crystal  space group  theory  result
AgAlSiO$_{4}$  I$\bar{4}$, No. 82  DFT-r2SCAN  conduction-band density-of-states effective mass 0.47 m0; effective density of states at the conduction band edge at 300 K 8e+18 cm^-3; energy separation between the two lowest conduction bands 4.60 eV; m$_{h}$ 6.2 m0; valence-band density-of-states effective mass 17 m0; effective valence band density of states (300 K) 1.8e+21 cm^-3
Ti$_{2}$Co$_{3}$In  P$\bar{3}$m1, No. 164  DFT-r2SCAN  magnetic polarization J 0.29 T; DOS spin polarization at E$_{F}$ 89 %
CaSc4Al5  P4/mmm  DFT-r2SCAN  second-order elastic constant C$_{11}$ 85.8 GPa; second-order elastic constant C$_{12}$ 60.8 GPa; second-order elastic constant C$_{13}$ 60.7 GPa; second-order elastic constant C$_{33}$ 86.7 GPa; second-order elastic constant C$_{44}$ 84.6 GPa; second-order elastic constant C$_{66}$ 88.9 GPa
TaV$_{2}$Sn  P4/mmm, No. 123  DFT-r2SCAN  interband ε$_{2}$ at 0.5 eV 24; interband ε$_{2}$ at 0.75 eV 26; interband ε$_{2}$ at 1 eV 31; interband ε$_{2}$ at 1.25 eV 30; interband ε$_{2}$ at 1.5 eV 29; interband ε$_{2}$ at 2 eV 28
C17H16N2  P-1  r2SCAN+rVV10  second-order elastic constant C$_{45}$ 0.1 GPa; second-order elastic constant C$_{46}$ 1.4 GPa; second-order elastic constant C$_{56}$ 1.6 GPa
La$_{4}$RuAg$_{2}$  C2/m, No. 12  DFT-r2SCAN  principal component of the electric field gradient at the ruthenium site 11.1 ×10²¹ V/m²; η$_{Q}$(Ru) 0.60; magnitude of the Ru quadrupole coupling constant 123 MHz; frequency of the uppermost Ru NQR line 34.9 MHz; principal component of the electric field gradient at the silver site -3.44 ×10²¹ V/m²; η$_{Q}$(Ag) 0.66
Ti5NiRu4  P4/mmm  DFT-r2SCAN  avg. Bader vol. (Ti) 9.3 Å^3; avg. Bader vol. (Ni) 16.5 Å^3; avg. Bader vol. (Ru) 19.8 Å^3
K$_{2}$SrPa$_{2}$O$_{7}$  I4/mmm, No. 139  DFT-r2SCAN  closest Pa–O contact distance 2.02 angstrom; closest K–O contact distance 2.61 angstrom; closest Sr–O contact distance 2.88 angstrom
KAu$_{2}$F$_{7}$  C2/c, No. 15  DFT-HSE06  calculated electronic band gap 4.09 eV
C$_{6}$H$_{9}$O$_{9}$P$_{3}$  P$\bar{1}$, No. 2  r2SCAN+rVV10 shifted to the HSE06 gap  refractive index n at 9° from [100] (λ = 589 nm) 1.57; n(589 nm) at 31° from the b axis 1.78; RI at 589 nm (52° from the c axis) 1.80
Ce$_{2}$H$_{2}$ICl$_{3}$  P3m1, No. 156  r2SCAN+rVV10  occupied I 5p band centre relative to the VBM -2.92 eV; Cl 3p PDOS per atom integrated over occupied states 5.3; occupied Cl 3p band centre relative to the VBM -4.58 eV
TaVO4  C2/m  r2SCAN+U  m$_{e}$* 7.50 m0